Computed values

| crystal | system | theory | result |
|---|---|---|---|
| gaseous AgCl(NH3) | name: amminechlorosilver | ωB97X-D3(BJ) | internuclear separation R(Ag–Cl) 2.278 Å; internuclear separation R(Ag–N) 2.173 Å; chlorine–silver–nitrogen angle 180 deg |
| gaseous AgCl(py) | py: pyridine | PBE0-D3(BJ) | d_Ag-Cl (central atom-ligand bond) 2.271 Å; d_Ag-N (central atom-ligand bond) 2.133 Å; q_IAO of the central Ag 0.52 e; Bader charge of the central Ag atom 0.47 e |
| gaseous AgCl(CO)⁺ | doublet, cation of: carbonylchlorosilver | ωB97X-D3(BJ) | internuclear separation R(Ag–Cl) 2.412 Å; internuclear separation R(Ag–C) 2.133 Å; carbon–silver–chlorine angle 180 deg |
| gaseous AgCl(PH3)⁻ | doublet, anion of: chloro(phosphine)silver | ωB97X-D3(BJ) | internuclear separation R(Ag–Cl) 2.423 Å; internuclear separation R(Ag–P) 2.476 Å; chlorine–silver–phosphorus angle 157 deg |
| gaseous AgCl(PH3)⁺ | doublet, cation of: chloro(phosphine)silver | ωB97X-D3(BJ) | internuclear separation R(Ag–Cl) 2.413 Å; internuclear separation R(Ag–P) 2.385 Å; chlorine–silver–phosphorus angle 180 deg |